At the PBEsol on HSE06 geometries level, the (H_i–C_Ge) defect complex in germanium-I (at the measured lattice, charge 0, spin 1/2, about C3v symmetry, nucleus: Ge with 4 Ge at 2.44 to 2.45 Å, 5.98 Å from the atom with the most spin, mean of 3 alike) (remark: the isotropic part lacks core polarization) shows a ⁷³Ge isotropic HF parameter a of -12.8 MHz and a ⁷³Ge dipolar hyperfine constant T (A∥ = a_iso + 2T) of -1.06 MHz.